Crystal	Space group	Case	Method	Remark	Result
ordered Hf0.5Zr0.5O2	Cmmm	Cu_i	r2SCAN with HSE06 band edges	a lower state may be missing; a further charge may be stable	maximum stable charge state, q_max 3 e; lower limit of the stable charge states 1 e
a-InGaZnO4 at a low density of 5.53 g/cm³	-	O atom (bonded to 1 In, 1 Ga and 2 Zn; 3.06 Å from the defect) at an O vacancy holding one H (charge +1; as H on metal; the missing O was bonded to 2 In and 1 Ga; nearest metals In at 2.1 Å, In at 2.2 Å, Ga at 2.9 Å, Zn at 3.8 Å and Zn at 4.1 Å)	DFT (r2SCAN)	not checked against measurements; a learned potential made the glass; without the cell's charged background, about 0.2 eV higher per unit of positive charge; with the core hole its sign may differ	initial-state contribution to the O 1s binding energy shift from the average over O atoms in the defect-free film 0.40 eV; O 1s binding energy shift without final-state effects, relative to the same atom in the absence of the defect 0.08 eV
AlH(EtCp) adsorbed on Al/Ni-terminated NiAl(110)	-	-	optB88-vdW//rev-vdW-DF2	the same calculation in rev-vdW-DF2 missed its lab check; some starts fell apart, so it may be short-lived	E_form (ref. Al(s), CH4(g), H2(g)) 5.49 eV
dissociation of adsorbed MoO2Br2 into adsorbed MoOBr2 and O on O-precovered Mo(110) (10.7 O atoms per nm²)	-	1.12 nm² cell	rev-vdW-DF2	this method missed its lab check on clean surfaces' barriers; the layer rearranges into a higher form than its reference, and a lower one may exist; it may split as it lands; the layer has a lower arrangement that the search missed; the saddle has no imaginary mode on a rigid slab; an earlier saddle may be higher	energy barrier for the surface reaction from the adsorbed initial state 0.64 eV
clean α-Al2O3(0001) surface	-	surface Al atom (bonded to 3 O, and to O of the adsorbate; 0.4 Å above the adsorbate-free surface's top heavy atom) beside reacted HCOOH (split into CHO2 (on Al) and H (on O)), coverage 0.73 per nm²	r2SCAN+rVV10	other products may be lower	shortest Al–O bond 1.73 Å; distance from Al to its farthest bonded O neighbor 1.75 Å; surface–adsorbate Al–O bond length 1.80 Å
adlayer of CO on the Si termination of CoSi2(111)	-	1.12 nm² cell	RPBE//rev-vdW-DF2	not checked against measurements; the surface itself rearranges; at best metastable in rev-vdW-DF2; a forced packing, past saturation	average chemisorption or physisorption energy per adsorbate at 14.3 per nm², negative if bound 0.12 eV
H_i point defect near the interface of a-SiO2 on a-InGaZnO4	-	0.6 Å into the amorphous SiO2 from interface 2, bonded to 1 O at charge +1, bonded to 1 In + 1 Zn at charge -1, Fermi level at the VBM of amorphous InGaZnO4, against H2 molecules	HISS	one site in one model; includes a wider rearrangement of the stack; its depth differs with its charge; not checked against measurements	E_form(q = -1) 4.59 eV
zinc-blende GaAs	F-43m	B on Ga's site, with the pure elements as reservoirs	rev-vdW-DF2 with HSE06 band edges	not checked against measurements	ΔH_f (E_F = E_VBM + E_g/2) 1.34 eV; stable charge state q at midgap E_F 0.00 e
2H-MoSe2	-	Br_Se	DD-RSH-CAM	this method missed its lab check	trap level E_t − E_v (0/1+) 0.89 eV; trap depth E_c − E_t (0/1+) 0.49 eV
SiH3N(CH3)2 adsorbed on Co/Si-terminated CoSi(100)	-	-	optB88-vdW//rev-vdW-DF2	the same calculation in rev-vdW-DF2 missed its lab check on binding energies; some starts fell apart, so it may be short-lived	Gibbs free energy change on adsorption (harmonic) at 200 °C and 10 Pa -0.55 eV; Gibbs free energy change on adsorption (harmonic) at 300 °C and 10 Pa -0.26 eV; Gibbs free energy change on adsorption (harmonic) at 400 °C and 10 Pa 0.02 eV
methyl-terminated amorphous SiO2 with residual OH (2.8 Si-CH3 and 1.4 OH per nm²), a model of SiOCH	-	reaction O-H* + SiMe2Cl2 → O-SiMe2Cl* + HCl (SiMe2Cl2 = dichlorodimethylsilane), 1.45 nm² cell	ωB97M-V//r2SCAN+rVV10 with a CCSD(T) cluster correction	r2SCAN+rVV10 missed its lab check on barriers; one patch of a glass that a learned potential made; the slab may have a lower form	transition-state level, with the zero of energy at the separated reactants 0.55 eV
gas-phase SiHCl3 + AlH(CH3)2 ligand-exchange product complex before dissociation into SiH2Cl2 and Al(CH3)2Cl	-	singlet	ωB97X-D3(BJ)	-	entropy with respect to the infinitely separated reactants (298 K, 1 bar) -153.3 J/(mol K); length of the extra chlorine-aluminum bond connecting the two reaction partners 2.55 Å; MBO(Cl–Al) for the additional bond between reactants 1 and 2 0.32; Hirshfeld group charge Q of the atoms originating from the first reactant -0.02 e